| formula | case | method | remark | mean Δ bond vector, doped vs undoped, cation layer 1 from the surface, symmetrized over both faces [Å] | mean Δ bond vector, doped vs undoped, cation layer 2 from the surface, symmetrized over both faces [Å] | mean Δ bond vector, doped vs undoped, cation layer 3 from the surface, symmetrized over both faces [Å] |
|---|---|---|---|---|---|---|
| substrate-free ultrathin film of anatase-type TiO2 (parent space group I41/amd, (101) orientation, 6 cation layers) | 2×1 cell, bare, 2 Nd on Ti sites and 1 O vacancy per 39 Å² cell, dopants in the middle layers | r²SCAN+rVV10 | not checked against measurements | 0.05 | 0.21 | 0.70 |